Computed values

CCSD(T)//ωB97X-D3(BJ) predicts that gaseous RuS (name: ruthenium monosulfide) (remark: not checked against measurements; a ground state's spin is unsure) has an adiabatic IP of 8.28 eV.